DFT results

With r²SCAN, we obtain for monoclinic HgCdP4N8 (#5) a density of 5.74 g/cm³, an energy above competing phases of 29 meV/atom and a cohesive energy of 4.13 eV/atom.
With r²SCAN, we obtain for tetragonal Bi4Ti3O12 a density of 8.18 g/cm³, an energy above competing phases of 58 meV/atom and a cohesive energy of 5.25 eV/atom. Measurements on Bi4Ti3O12 (I4/mmm) find a density of 7.96 g/cm³ (tetragonal).
With r²SCAN, we obtain for Sr2ZnTeO6 (Fm-3m) a density of 6.14 g/cm³ and a cohesive energy of 4.66 eV/atom.
With r²SCAN, we obtain for orthorhombic NaBa2GdS4 (sodium barium gadolinium sulfide) (#42) a density of 4.15 g/cm³, an energy above competing phases of 101 meV/atom and a cohesive energy of 4.79 eV/atom.
With r²SCAN, we obtain for AgFeS2 (I-42d) a density of 4.55 g/cm³, an energy above competing phases of -30 meV/atom and a cohesive energy of 3.80 eV/atom. Experiment gives it a density of 4.53 g/cm³ (chalcopyrite).
With r²SCAN, we obtain for rhombohedral Be2NH (#166) a density of 1.97 g/cm³, an energy above competing phases of 41 meV/atom and a cohesive energy of 4.44 eV/atom.
Calculations on hexagonal WFeP2 (tungsten iron phosphide) (#194) with r²SCAN yield a density of 9.32 g/cm³, an energy above competing phases of 25 meV/atom, a cohesive energy of 5.26 eV/atom and a states at Fermi level of 0.33 per eV per atom.
Calculations on MgMn4Te5 (P63/mmc) with r2SCAN+rVV10 yield a density of 5.97 g/cm³ and a cohesive energy of 3.45 eV/atom.